{"formula": "LaCo2Ni2Zn", "sg": "Ama2", "xc": "PET-OMat-S (machine-learned potential)", "K_0 [GPa]": 117}
{"formula": "rhombohedral scandium aluminate", "sg": "R3c, #161", "experiment": "ScAlO3 (orthorhombic perovskite, Pnma): bulk modulus 232 GPa (298 K)", "xc": "SevenNet-l3i5 (machine-learned potential)", "K_0 [GPa]": 185}
{"formula": "monoclinic Cd3MnO6Zn2", "sg": "Cm, #8", "xc": "PET-OMat-S (machine-learned potential)", "K_0 [GPa]": 104}
{"formula": "rhombohedral Si4Sn3", "sg": "R3m, #160", "xc": "GFN1-xTB (tight binding)", "K_0 [GPa]": 55}
{"formula": "Fe2CoNi", "sg": "Pmmm", "xc": "PET-OMat-S (machine-learned potential)", "K_0 [GPa]": 148}
{"formula": "monoclinic Al2N7Sc4Y", "sg": "C2/m, #12", "xc": "PET-OMAD-S (machine-learned potential)", "K_0 [GPa]": 198}
{"formula": "tetragonal sodium selenide", "sg": "I4/mmm, #139", "xc": "LDA", "K_0 [GPa]": 28}
{"formula": "orthorhombic Ni3Pd2PtSi3", "sg": "Amm2, #38", "xc": "MACE-MPA-0 (machine-learned potential)", "K_0 [GPa]": 181}
{"formula": "tetragonal CGeSi2", "sg": "P-4m2, #115", "xc": "PET-OMAD-S (machine-learned potential)", "K_0 [GPa]": 123}
{"formula": "ZrPtSiGe", "sg": "Pmm2", "xc": "MACE-MPA-0 (machine-learned potential)", "K_0 [GPa]": 125}
{"formula": "trigonal Ga2LuO6Sc", "sg": "P-3m1, #164", "xc": "MACE-MPA-0 (machine-learned potential)", "K_0 [GPa]": 168}
{"formula": "trigonal Cd3SSeTe", "sg": "P3m1, #156", "xc": "PET-OMat-S (machine-learned potential)", "K_0 [GPa]": 43}
{"formula": "zinc-blende GeSi", "sg": "F-43m, #216", "xc": "r²SCAN", "K_0 [GPa]": 85}
{"formula": "triclinic GeInO7ScSi", "sg": "P1, #1", "xc": "SevenNet-0+D3(BJ) (machine-learned potential)", "K_0 [GPa]": 138}
{"formula": "monoclinic Cl4MgZn", "sg": "C2/m, #12", "xc": "LDA", "K_0 [GPa]": 29}
{"formula": "monoclinic Ge2SSe", "sg": "P21/m, #11", "xc": "LDA", "K_0 [GPa]": 43}
{"formula": "monoclinic AgAl6", "sg": "C2/m, #12", "xc": "MACE-MPA-0 (machine-learned potential)", "K_0 [GPa]": 83}
{"formula": "tetragonal Re3W4", "sg": "I4mm, #107", "xc": "PET-OMat-S (machine-learned potential)", "K_0 [GPa]": 302}
{"formula": "hexagonal AlO6ScY2", "sg": "P-6m2, #187", "xc": "GGA-PBEsol", "K_0 [GPa]": 171}
{"formula": "D03 Fe3Ni", "xc": "r²SCAN", "K_0 [GPa]": 189}
{"formula": "orthorhombic Ba2Ge3Si", "sg": "C2221, #20", "xc": "PET-OMat-S (machine-learned potential)", "K_0 [GPa]": 39}
{"formula": "cubic AlCoCu", "sg": "F-43m, #216", "xc": "PET-OMat-S (machine-learned potential)", "K_0 [GPa]": 120}
{"formula": "TaNb5N6", "sg": "R32", "xc": "MACE-MPA-0 (machine-learned potential)", "K_0 [GPa]": 406}
{"formula": "Mn6MgInC2", "sg": "Fm-3m", "xc": "PET-OMat-S (machine-learned potential)", "K_0 [GPa]": 114}
{"formula": "Pd4Se3S5", "sg": "R3", "xc": "PET-OMat-S (machine-learned potential)", "K_0 [GPa]": 85}
{"formula": "trigonal CTaV", "sg": "P3m1, #156", "xc": "MACE-MPA-0 (machine-learned potential)", "K_0 [GPa]": 248}
{"formula": "rhombohedral HfMo3WZr", "sg": "R3m, #160", "xc": "SevenNet-0 (machine-learned potential)", "K_0 [GPa]": 200}
{"formula": "cubic tin diselenide", "sg": "Fd-3m, #227", "xc": "PET-MAD-S 1.6 (machine-learned potential)", "K_0 [GPa]": 39}
{"formula": "orthorhombic As2GaIn2P", "sg": "Imm2, #44", "xc": "MACE-MPA-0 (machine-learned potential)", "K_0 [GPa]": 59}
{"formula": "MnFe2Ni3", "sg": "Pmmm", "xc": "PET-OMat-S (machine-learned potential)", "K_0 [GPa]": 97}
{"formula": "monoclinic MgO6Zn5", "sg": "C2, #5", "xc": "GGA-PBEsol", "K_0 [GPa]": 141}
{"formula": "monoclinic AsGa4In4P7", "sg": "Pm, #6", "xc": "PET-OMAD-S+D3(BJ) (machine-learned potential)", "K_0 [GPa]": 74}